{"compound": "ZrCu2Al5 (112) surface", "space_group": "I4/mmm", "method": "r2SCAN", "work function Φ [eV]": 4.2}
{"compound": "BaPd2PbAs (112) surface", "space_group": "I4/mmm", "method": "r2SCAN", "work function Φ [eV]": 3.6}
{"compound": "AlB2-type yttrium diboride (21-31) surface", "space_group": "P6/mmm", "method": "r2SCAN", "work function Φ [eV]": 2.9}
{"compound": "MgSb2", "space_group": "Immm", "system": "(011) surface", "method": "r²SCAN+rVV10", "work function Φ [eV]": 4.6}
{"compound": "La2ZrN (001) surface", "space_group": "Immm", "method": "r²SCAN+rVV10", "work function Φ [eV]": 2.5}
{"compound": "ScRh4Si2 (010) surface", "space_group": "Pnma", "method": "r2SCAN", "work function Φ [eV]": 4.5}
{"compound": "Li3Pd (110) surface", "space_group": "Fm-3m", "method": "r2SCAN", "work function Φ [eV]": 3.2}
{"compound": "SmMn6Sn6 (10-11) surface", "space_group": "P6/mmm", "method": "RPBE", "work function Φ [eV]": 4.2}
{"compound": "Nb4SiC2 (10-10) surface", "space_group": "P6_3/mmc", "method": "r2SCAN", "work function Φ [eV]": 4.0}
{"compound": "B2 cobalt monoaluminide (210) surface", "method": "r2SCAN", "work function Φ [eV]": 4.3}
{"compound": "Tb6Ni2Ga", "space_group": "Immm", "system": "(100) surface, no spin", "method": "r2SCAN", "work function Φ [eV]": 2.9}
{"compound": "La2C (10-17) surface", "space_group": "R-3m", "method": "r2SCAN", "work function Φ [eV]": 2.4}
{"compound": "Hf6CN2 (10-1) surface", "space_group": "C2/m", "method": "r2SCAN", "work function Φ [eV]": 3.6}
{"compound": "Mg4Ag3Sn", "space_group": "R-3m", "system": "(11-20) surface", "method": "r2SCAN", "work function Φ [eV]": 4.0}
{"compound": "GdNiGa3Ge (100) surface", "space_group": "I4/mmm", "method": "r2SCAN", "work function Φ [eV]": 3.8}
{"compound": "Fe2NiB (021) surface", "space_group": "Pnma", "method": "r2SCAN", "work function Φ [eV]": 4.7}
{"compound": "Ti2Ta4Nb5 (1-33) surface", "space_group": "P-1", "method": "r2SCAN", "work function Φ [eV]": 3.6}
{"compound": "CaNb2Ir2 (105) surface", "space_group": "I4/mmm", "method": "r²SCAN+rVV10", "work function Φ [eV]": 3.5}
{"compound": "Sc3ReO (100) surface", "space_group": "C2/m", "method": "r2SCAN", "work function Φ [eV]": 3.5}
{"compound": "Zn3Bi4Sb2 (10-1) surface", "space_group": "P-1", "method": "r²SCAN+rVV10", "work function Φ [eV]": 4.0}
{"compound": "Pt2Al (100) surface", "space_group": "Pmma", "method": "r2SCAN", "work function Φ [eV]": 5.0}
{"compound": "Th3Cu4P4O2 (001) surface", "space_group": "I4/mmm", "method": "r2SCAN", "work function Φ [eV]": 2.2}
{"compound": "Na2Ba2Mg15", "space_group": "R-3m", "system": "(10-10) surface", "method": "r²SCAN+rVV10", "work function Φ [eV]": 3.4}
{"compound": "TiNbAs (101) surface", "space_group": "Pnma", "method": "r2SCAN", "work function Φ [eV]": 4.0}